DFT results

crystal & space group & method & result \\
\hline
ScZr₂NbZn₈ & R3m, #160 & r2SCAN & 3d-projected electron count per Sc site in the occupied bands 2.2; centroid of the occupied Sc 3d PDOS (E_F = 0) -1.26 eV; 4d-projected electron count per Zr site in the occupied bands 3.6; centroid of the occupied Zr 4d PDOS (E_F = 0) -1.58 eV; 4d-projected electron count per Nb site in the occupied bands 4.8; centroid of the occupied Nb 4d PDOS (E_F = 0) -1.45 eV \\
Co₅(TeO₃)₄Br₂ & C2/c, #15 & r²SCAN+U+rVV10 & 4p-projected electron count per Br site in the occupied bands 5.6; band center ε_4p − E_VBM of occupied Br states -1.61 eV; 2p-projected electron count per O site in the occupied bands 5.1; band center ε_2p − E_VBM of occupied O states -3.47 eV \\
Li₂CeO₃ & Cmmm, #65 & r2SCAN & 5d-projected electron count per Ce site in the occupied bands 1.5; band center ε_5d − E_VBM of occupied Ce states -2.27 eV; 4f-projected electron count per Ce site in the occupied bands 0.9; band center ε_4f − E_VBM of occupied Ce states -0.84 eV; 2p-projected electron count per O site in the occupied bands 4.9; band center ε_2p − E_VBM of occupied O states -1.42 eV \\
Ba₂AgGa₄Sn₃ & P4̄m2, #115 & r2SCAN & 5p-projected electron count per Ba site in the occupied bands 6.0; centroid of the occupied Ba 5p PDOS (E_F = 0) -14.20 eV; 4d-projected electron count per Ag site in the occupied bands 9.8; centroid of the occupied Ag 4d PDOS (E_F = 0) -4.87 eV; 4s-projected electron count per Ga site in the occupied bands 1.3; centroid of the occupied Ga 4s PDOS (E_F = 0) -6.28 eV \\
La₂PtTe & R3̄m, #166 & r²SCAN+rVV10 & 5d-projected electron count per La site in the occupied bands 2.0; centroid of the occupied La 5d PDOS (E_F = 0) -2.75 eV; 4f-projected electron count per La site in the occupied bands 0.2; centroid of the occupied La 4f PDOS (E_F = 0) -2.51 eV; 5d-projected electron count per Pt site in the occupied bands 8.9; centroid of the occupied Pt 5d PDOS (E_F = 0) -3.70 eV \\
Ba2Pt6SiAs & R-3m & r2SCAN & 4s-projected electron count per As site in the occupied bands 1.5; centroid of the occupied As 4s PDOS (E_F = 0) -12.90 eV; 4p-projected electron count per As site in the occupied bands 3.8; centroid of the occupied As 4p PDOS (E_F = 0) -4.98 eV \\
TiNb₂Se₂S₄ & R3m, #160 & r²SCAN+rVV10 & 3d-projected electron count per Ti site in the occupied bands 2.7; centroid of the occupied Ti 3d PDOS (E_F = 0) -2.34 eV; 4d-projected electron count per Nb site in the occupied bands 3.9; 4p-projected electron count per Se site in the occupied bands 4.4; centroid of the occupied Se 4p PDOS (E_F = 0) -2.60 eV; 3p-projected electron count per S site in the occupied bands 4.4 \\
CaIn(BO₃)₂ & R3̄, #148 & r2SCAN & 2p-projected electron count per O site in the occupied bands 4.9; centroid of the occupied O 2p PDOS (E_F = 0) -2.60 eV \\
Ta₂NbIr₃ & Imma, #74 & r2SCAN & 5d-projected electron count per Ta site in the occupied bands 3.9; centroid of the occupied Ta 5d PDOS (E_F = 0) -3.47 eV; 4d-projected electron count per Nb site in the occupied bands 4.2; centroid of the occupied Nb 4d PDOS (E_F = 0) -2.81 eV; 5d-projected electron count per Ir site in the occupied bands 7.9; centroid of the occupied Ir 5d PDOS (E_F = 0) -3.74 eV \\
AuZn₂ & Cmcm, #63 & r2SCAN & 5d-projected electron count per Au site in the occupied bands 9.8; centroid of the occupied Au 5d PDOS (E_F = 0) -5.46 eV; 3d-projected electron count per Zn site in the occupied bands 10; centroid of the occupied Zn 3d PDOS (E_F = 0) -8.01 eV \\
WMoC2 & Imm2 & r2SCAN & 5d-projected electron count per W site in the occupied bands 4.6; centroid of the occupied W 5d PDOS (E_F = 0) -4.14 eV; 4d-projected electron count per Mo site in the occupied bands 4.9; centroid of the occupied Mo 4d PDOS (E_F = 0) -3.79 eV; 2p-projected electron count per C site in the occupied bands 3.2; centroid of the occupied C 2p PDOS (E_F = 0) -4.31 eV \\
CePaTe₄ & Imm2, #44 & r²SCAN+rVV10 & 5s-projected electron count per Te site in the occupied bands 1.7; centroid of the occupied Te 5s PDOS (E_F = 0) -11.38 eV; 5p-projected electron count per Te site in the occupied bands 4.2; centroid of the occupied Te 5p PDOS (E_F = 0) -3.05 eV \\